Computed values

We ran r²SCAN on the Σ3 (111)[11̄0] symmetric tilt CSL boundary in CsCl-type NiAl with Al substituted by Si (one solute atom per 0.57 nm²) (remark: not checked against measurements) and found that its Rice-Wang strengthening energy per solute atom (positive = strengthening, negative = embrittling), solute in its most stable site on either fracture surface is -0.60 eV, its change in work of separation per unit area (solute at its most stable site on either fracture surface) is -0.17 J/m² and its energy to transfer the solute from a substitutional site in bulk NiAl to its most stable site on either fracture surface is -0.77 eV. When the reaction [C2H5O]* + Mo(CO)6 → [C2H5O]Mo(CO)5* + CO at a full inhibitor layer of ethanol (bound by EtOH → C2H5O* + ½ H2; 6.7 per nm²), less one molecule per cell, on bare W(110) (1.48 nm² cell) is calculated with rev-vdW-DF2//r²SCAN+rVV10 (remark: not checked against measurements; from a constrained structure, not a true saddle; the reference layer relaxed to a lower form), the E_TS − E(separated reactants) is 3.82 eV and the E_a from the adsorbed state is 4.08 eV. We ran PBE0-D3(BJ)//ωB97X-D3(BJ) on the dipolar dissociation (DD) channel e⁻ + RuF(OH) → [OH]⁻ + [RuF]⁺ + e⁻ (gas phase) (remark: not checked against measurements) and found that its reaction threshold energy from thermochemistry at 0 K is 10.70 eV. We ran RPBE//rev-vdW-DF2 on the (110) surface of zirconium disilicide (ZrSi₂) (#63) (outer planes as cut: Si/Zr/Zr/Si at depths of 0.0/0.5/1.3/1.8 Å, axes: 3.7 × 14.8 × 3.7 Å) (remark: not checked against measurements) and found that its surface energy per unit area (at mid-range chemical potentials) is 1.91 J/m².